fluorinated (-111) surface of monoclinic ZrO2 with 18.0 F atoms per nm², ligand transfer F* + BCl3 → Cl* + BFCl2, which hands Cl to a top Zr atom (originally bonded to 5 F and 3 O; already with 1 Cl in place of as many F), 1.33 nm^2 surface supercell by ωB97M-V//r2SCAN+rVV10 (remark: not checked against measurements; a surface atom is also pulled from its site; the product has a lower form; the starting surface has a lower form; the surface is metastable, as it has a lower form) -> reaction energy (from the separated reactants to the separated products) 0.46 eV, desorption energy of the gaseous product 0.54 eV
elementary step (CH3)2NNH2* ⟶ CH3N(CH2)NH2* + H* on a Ru(0001) surface precovered with hexafluoroacetylacetonate at 1.3 nm⁻², 1.59 nm² cell, hfac: hexafluoroacetylacetonate by harmonic transition-state theory on rev-vdW-DF2 (remark: this method missed its lab check on clean surfaces' barriers; any barrier to entering the layer is left out; may be too fast, as any rise to the separated fragments isn't counted) -> log10 of the reaction probability per collision from the gas (300 °C, if the layer doesn't block it) 0.0
Al in Fm-3m, Cd migration by the vacancy mechanism, on Al's site, paired with a vacancy of Al by RPBE on r2SCAN geometries (remark: the same calculation in r2SCAN missed its lab check on differences between solutes) -> activation energy of diffusion with equilibrium vacancies 1.02 eV, activation energy of diffusion at a fixed vacancy concentration 0.48 eV
cubic cobalt monosilicide (CoSi) in #198, B20 structure, tension along [111], transverse stresses relaxed by r2SCAN meta-GGA -> transverse strain (along [2-1-1], at 1% tensile strain) -0.3 %, transverse strain (along [2-1-1], at 2.5% tensile strain) -0.6 %, transverse strain (along [2-1-1], at 5% tensile strain) -1.3 %, transverse strain (along [2-1-1], at 7.5% tensile strain) -1.8 %, transverse strain (along [2-1-1], at 10% tensile strain) -2.4 %, transverse strain (along [2-1-1], at 12.5% tensile strain) -3.0 %
pristine Ir(111), C atom (bonded to 2 H, and to 2 Ir of the surface) of intact adsorbed CH2, θ = 0.98 nm⁻² by RPBE ΔSCF on r2SCAN+rVV10 geometries (remark: not checked against measurements; at best metastable, as a reacted form is lower) -> core-level C 1s binding-energy shift (relative to C bonded to 4 H in gaseous CH4, after adding the adsorbate-free surface's work function) -2.40 eV
the reaction MoO2(acac)2* → MoO2(acac)* + acac* on Mo(321) precovered with 5.4 Al per nm², 1.67 nm² cell, acac: acetylacetonate by RPBE//rev-vdW-DF2 (remark: the barrier may be too high, as the path starts above the reactants' lowest state) -> activation barrier from the adsorbed reactant 0.71 eV, energy of the transition state relative to the gas-phase reactant -2.04 eV
second intermediate in the aqueous cleavage of the Si-F bond of Si(OH)3-F by water, 4 further explicit waters, in pure water, associative path; at this point: adduct by B3LYP-D4/C-PCM -> Si-F distance (bond to the leaving group) 1.744 Å
gallium antimonide-I, tungsten at the gallium position (W_Ga), 1 × 10^20 defects per cm^3, each with charge +1 and 2 unpaired electrons, no phonon scattering by free carriers by r2SCAN + T-matrix and Boltzmann transport (remark: this method missed its lab check on dopants that give free carriers; the defect's scattering is probably a little low; leaves out scattering by the defect's spin or reorientation) -> lattice thermal conductivity at 200 K 26.0 W/(m K), lattice thermal conductivity at 400 K 15.3 W/(m K), lattice thermal conductivity at 600 K 10.7 W/(m K)